Q: What does TM give for a neutral missing Cs atom (v_Cs) (11-fold site) in orthorhombic Cs2Sb (Pnma) (48-atom simulation cell) (remark: doubtful: the result may have an error that comes from the set-up or the analysis)?
A: The max. atomic spin moment ms is 0.042 Bohr magnetons.

Task: estimate the DFT (r2SCAN) result for an Al-on-Hg substitution (Al_Hg) (site 3 of 3) in trigonal Hg3Zn5S6Se2 (P3m1) (1/9 substitution).
Answer: substitution energy -1.20 eV

Q: What does hybrid DFT (HSE06) give for the (100) surface of Ta2NbW5 (I4/mmm) (9.0 Å film)?
A: The electron work function is 4.82 eV.

Task: estimate the DFT (r2SCAN) result for a neutral Ag-on-In antisite defect (Ag_In) (10-fold site) in monoclinic SrAg4In8 (C2/m) (26-atom simulation cell).
Answer: avg. 1NN radial relaxation around the defect (+ outward, − inward) -0.070 angstrom and maximum displacement of a host atom from its unrelaxed position 0.149 angstrom

Task: estimate the hybrid DFT (HSE06) result for the tetragonal MoRh3Zn2 (110) surface (P4/mmm) (8.0 Å thick film).
Answer: electron work function 4.74 eV

Task: estimate the r2SCAN+D3(BJ)+SOC result for rhombohedral Sr2AsCl (R-3m) (remark: doubtful: it includes the strain energy of another functional's geometry).
Answer: ΔEf -2.01 eV atom⁻¹

Task: estimate the hybrid DFT (HSE06) result for a Hg-on-Au substitution (Hg_Au) in orthorhombic AuAg3 (Pnma) (1/8 substitution).
Answer: N(E) within ~0.4 eV of EF 0.227 states/eV per atom

Task: estimate the DFT (r2SCAN) result for cubic Y3AlO (Pm-3m).
Answer: cell length a 4.719 angstrom